First-principles data

compound  space group  system  method  result
B2 ZrIr  -  -  G0W0@r2SCAN  G0W0 electron lifetime at 2 eV 3.9 fs; hot-electron inelastic mean free path at 2 eV calculated with G0W0 2.3 nm; hot-electron inelastic mean free path at 5 eV calculated with G0W0 0.8 nm; G0W0 hole lifetime at 2 eV 6.6 fs; hole λ_inel (2 eV, G₀W₀) 4.2 nm
MgAg3Al  P21/c, monoclinic  -  G0W0@r2SCAN  G0W0 electron lifetime at 2 eV 16.9 fs; hot-electron inelastic mean free path at 2 eV calculated with G0W0 10.2 nm; hot-electron inelastic mean free path at 5 eV calculated with G0W0 2.4 nm; G0W0 hole lifetime at 2 eV 10.7 fs; hole λ_inel (2 eV, G₀W₀) 9.7 nm
C49 HfSi2  -  -  G0W0@r2SCAN  G0W0 electron lifetime at 2 eV 15.3 fs; hot-electron inelastic mean free path at 2 eV calculated with G0W0 8.8 nm; hot-electron inelastic mean free path at 5 eV calculated with G0W0 1.6 nm; G0W0 hole lifetime at 2 eV 18.7 fs; hole λ_inel (2 eV, G₀W₀) 10.6 nm
Sc5Tl2Bi2  Cmce, orthorhombic  -  G0W0@r2SCAN  G0W0 electron lifetime at 2 eV 3.4 fs; hot-electron inelastic mean free path at 2 eV calculated with G0W0 0.39 nm; hot-electron inelastic mean free path at 5 eV calculated with G0W0 0.3 nm; G0W0 hole lifetime at 2 eV 5.6 fs; hole λ_inel (2 eV, G₀W₀) 1.3 nm
Y2InN  P63/mmc, hexagonal  -  G0W0@r2SCAN  G0W0 electron lifetime at 2 eV 4.4 fs; hot-electron inelastic mean free path at 2 eV calculated with G0W0 2.5 nm; hot-electron inelastic mean free path at 5 eV calculated with G0W0 0.6 nm; G0W0 hole lifetime at 2 eV 2.5 fs; hole λ_inel (2 eV, G₀W₀) 1.3 nm
Y2Zn3  Immm, orthorhombic  start: r²SCAN  G0W0@r2SCAN  G0W0 electron lifetime at 2 eV 2.67 fs; hot-electron inelastic mean free path at 2 eV calculated with G0W0 1.1 nm; G0W0 hole lifetime at 2 eV 2.1 fs; hole λ_inel (2 eV, G₀W₀) 1.4 nm; hot-electron inelastic mean free path at 5 eV calculated with G0W0 0.4 nm
BaAuZn  P63/mmc, hexagonal  -  G0W0@r2SCAN  G0W0 electron lifetime at 2 eV 3.0 fs; hot-electron inelastic mean free path at 2 eV calculated with G0W0 1.9 nm; hot-electron inelastic mean free path at 5 eV calculated with G0W0 0.73 nm; G0W0 hole lifetime at 2 eV 3.5 fs; hole λ_inel (2 eV, G₀W₀) 2.9 nm
Zr4CN  C2/m, monoclinic  start: r²SCAN  G0W0@r2SCAN  G0W0 electron lifetime at 2 eV 4.8 fs; hot-electron inelastic mean free path at 2 eV calculated with G0W0 2.4 nm; G0W0 hole lifetime at 2 eV 2.3 fs; hole λ_inel (2 eV, G₀W₀) 0.6 nm; hot-electron inelastic mean free path at 5 eV calculated with G0W0 0.5 nm